First-principles data

formula  symmetry  functional  mean atomic volume [Å^3/atom]
tetragonal Mn₄FeRh₅  P4/mmm, tetragonal  r2SCAN meta-GGA  13.8
hexagonal Zr₂PdPtAl₂  P-6m2, hexagonal  r2SCAN meta-GGA  17.2
monoclinic RbPbCuCl₄  P2₁/m, monoclinic  r²SCAN+rVV10  26.0
Re2Al  I4/mmm  r2SCAN meta-GGA  14.2
Y6MgAl5  Cmmm  r2SCAN meta-GGA  23.9
monoclinic BaV₂SiO₈  C2/m, monoclinic  r2SCAN meta-GGA  14.1
NiPd3  I4/mmm  r2SCAN meta-GGA  14.0
orthorhombic YZrZn₃  Cmcm, orthorhombic  r2SCAN meta-GGA  19.4
rhombohedral Tl₃In₃VBr₈  R-3m, rhombohedral  r²SCAN+U+rVV10  36.6
orthorhombic Ca₂HfS₄  Pbam, orthorhombic  r2SCAN meta-GGA  22.6
tetragonal CoAgZn₆  P4/mmm, tetragonal  r2SCAN meta-GGA  13.8
rhombohedral NaY₂SbO₆  R3, rhombohedral  r2SCAN meta-GGA  13.6
monoclinic FrTl₅I₆  C2/m, monoclinic  r²SCAN+rVV10  44.6
Tl2Hg2PdBr8  C2/m  r²SCAN+rVV10  29.9
hexagonal TaCoB₄  P6/mmm, hexagonal  r2SCAN meta-GGA  8.1
Ba3Pt2O9  R-3c  r2SCAN meta-GGA  14.5